Calculated properties

- am-InGaZnO₄ with a surface OH concentration of 6.9 per nm², Sn atom (in C2H7O3Sn; bonded to 3 O, and to 2 O of the surface) of the adsorbed product of the step O-Sn(OMe)3* + H2O → O-Sn(OH)(OMe)2* + MeOH (earlier: Sn(OMe)4 monomer binds at O-H and loses OMe as MeOH), surface coverage 0.86 nm⁻²: PBEsol ΔSCF on r2SCAN+rVV10 geometries (remark: not checked against measurements; one small patch, and a learned potential made the glass; the surface is metastable, as it has a lower form; the product may have lower forms) core-level Sn 3d5/2 binding-energy shift (relative to Sn bonded to 4 O in gaseous Sn(OMe)4) -1.13 eV
- bare rutile SnO2(110), surface Sn atom (bonded to 5 O, and to F of the adsorbate; 1.4 Å below the adsorbate-free surface's top heavy atom) beside reacted MoF6 (split into F5Mo (on O and Sn) and F (on Sn)), coverage 0.78 per nm²: PBEsol ΔSCF on r2SCAN+rVV10 geometries (remark: its lab check passed, but had no case like this; other products may be lower) binding energy offset of the tin 3d5/2 photoemission peak from the substrate's own peak 0.07 eV